Computed values

compound, symmetry, system, method, density of electronic states g(E) within roughly 0.2 eV on either side of the Fermi level [states/eV per atom]
tetragonal AuPt (001) surface, P4/nmm, slab thickness = 8.1 Å, DFT (PBEsol), 1.147